DFT results

With ωB97M-V//r2SCAN+rVV10, we obtain for the reaction GaCl2* + F* + SiCl4(g) → GaCl3* + SiFCl3(g) at the added Ga atom (originally bonded to 6 F) on GaF3(01-12) with one added GaF3 unit (2.01 nm² cell) (remark: not checked against measurements) a ligand-uptake reaction energy of -0.57 eV.
Calculations on the reaction Al(CH3COO)* + CH3COOH(g) → Al(CH3COO)2* + H* (on O) at a top Al atom (originally bonded to 3 O) on clean amorphous Al2O3 surface (1.11 nm² cell) with HSE06-D3(BJ)//r2SCAN+rVV10 (remark: not checked against measurements; one patch of a glass that a learned potential made) yield a ligand-uptake reaction energy of -2.76 eV.
Calculations on the reaction Sn* + F* + H2(g) → SnH* + HF(g) at a top Sn atom (originally bonded to 5 O and 1 F) on surface-fluorinated rutile-type SnO2(110) with an areal F density of 9.3 nm⁻² (1.29 nm² cell) with r2SCAN+rVV10 (remark: not checked against measurements; a state may be metastable; sensitive to the slab's thickness) yield a ligand-uptake reaction energy of 0.49 eV.
With RPBE//r2SCAN+rVV10, we obtain for the reaction Mg(NMe3)* + NMe3(g) → Mg(NMe3)2* at a top Mg atom (originally bonded to 5 Cl) on (10-14) facet of MgCl2 (1.56 nm² cell) (remark: not checked against measurements; a state may be metastable) a ligand-uptake reaction energy of 0.69 eV.
With r2SCAN+rVV10, we obtain for the reaction Hf(NH3)* + NH3(g) → Hf(NH3)2* at a top Hf atom (originally bonded to 5 F and 1 O) on amorphous HfO2 with 6.7 F per nm² (1.19 nm² cell) (remark: not checked against measurements; a state may be metastable; one patch of a glass that a learned potential made; the surface is metastable, as it has a lower form) a ligand-uptake reaction energy of -0.67 eV.
Calculations on the reaction Ti(hfac)3* + Hhfac(g) → Ti(hfac)4* + H* (on O) at a top Ti atom (originally bonded to 5 O) on bare (110) surface of rutile TiO2 (1.15 nm² cell) with ωB97M-V//r2SCAN+rVV10 (remark: not checked against measurements; a state may be metastable; crowded by its periodic images; sensitive to the slab's thickness) yield a ligand-uptake reaction energy of -0.57 eV.
With r2SCAN+rVV10, we obtain for the reaction Ni* + F* + Sn(acac)2(g) → Ni(acac)* + SnF(acac)(g) at a top Ni atom (originally bonded to 5 F) on (110) facet of NiF2 (1.20 nm² cell) (remark: not checked against measurements) a ligand-uptake reaction energy of -0.94 eV.
With rev-vdW-DF2//r2SCAN+rVV10, we obtain for the reaction ZnCl* + F* + SiCl4(g) → ZnCl2* + SiFCl3(g) at a top Zn atom (originally bonded to 4 F and 1 O) on fluorinated (10-10) facet of wurtzite-phase ZnO carrying 11.9 F per square nanometre (1.34 nm² cell) (remark: not checked against measurements; a state may be metastable; the surface is metastable, as it has a lower form) a ligand-uptake reaction energy of -0.91 eV.
Calculations on the reaction In(CH3COO)* + CH3COOH(g) → In(CH3COO)2* + H* (on O) at a top In atom (originally bonded to 5 O) on bare bixbyite In2O3(111) (1.78 nm² cell) with HSE06-D3(BJ)//r2SCAN+rVV10 (remark: not checked against measurements; a state may be metastable) yield a ligand-uptake reaction energy of -0.96 eV.
With RPBE//r2SCAN+rVV10, we obtain for the reaction Zr* + F* + NH3(g) → Zr(NH2)* + HF(g) at a top Zr atom (originally bonded to 6 F) on (100) surface of β-ZrF4 (1.54 nm² cell) (remark: not checked against measurements) a ligand-uptake reaction energy of 0.99 eV.
With rev-vdW-DF2//r2SCAN+rVV10, we obtain for the reaction Hf* + F* + HCl(g) → HfCl* + HF(g) at a top Hf atom (originally bonded to 6 F) on amorphous HfF4 (1.39 nm² cell) (remark: not checked against measurements; one site of one small amorphous model) a ligand-uptake reaction energy of 0.21 eV.
With RPBE//r2SCAN+rVV10, we obtain for the reaction GaBr2* + F* + SiBr4(g) → GaBr3* + SiFBr3(g) at a top Ga atom (originally bonded to 3 F and 2 O) on fluorinated β-Ga2O3 (010) surface with an F coverage of 11.6 nm⁻² (1.37 nm² cell) (remark: not checked against measurements; a state may be metastable; the surface is metastable, as it has a lower form) a ligand-uptake reaction energy of -0.89 eV.